We ran HSE06 on Ba₃Mn₂S₆ (space group I4/mmm) and found that its ΔE_f is -1.63 eV atom⁻¹.
We ran r2SCAN on FeCo₃Sn₈ (space group P422) (remark: doubtful: a missing or small moment may come from starting with too little spin, or none) and found that its ΔE_f is 0.17 eV atom⁻¹.
We ran HSE06 on KLiMgTe₂ (space group I-4m2) and found that its ΔE_f is -1.17 eV atom⁻¹.
When Sr₂Rh (space group Fm-3m) is calculated with HSE06, the ΔE_f is -0.15 eV atom⁻¹.
We ran PET-OMat-S (machine-learned potential) on HfMo₂NbN₄ (space group Pmm2) and found that its ΔE_f is -0.85 eV atom⁻¹.
We ran LDA on TiRuRhAl (space group P4mm) and found that its ΔE_f is -0.92 eV atom⁻¹.
When YScAlN₃ (space group P3m1) is calculated with PBEsol, the ΔE_f is -1.63 eV atom⁻¹.
We ran PET-MAD-S 1.6 (machine-learned potential) on NaSrScF₆ (space group P312) and found that its ΔE_f is -4.00 eV atom⁻¹.
When Mg2Pd (space group P-3m1) is calculated with r2SCAN, the ΔE_f is -0.49 eV atom⁻¹.
When SrPbCdO₂ICl (space group Cm) is calculated with optB88-vdW (remark: doubtful: it includes the strain energy of another functional's geometry), the ΔE_f is -1.83 eV atom⁻¹.
We ran r²SCAN+D3(BJ)-ATM on Cs2CdSe2 (space group Ibam) and found that its ΔE_f is -1.23 eV atom⁻¹.
We ran r2SCAN on La₂YO₃ (space group P-3m1) and found that its ΔE_f is -3.09 eV atom⁻¹.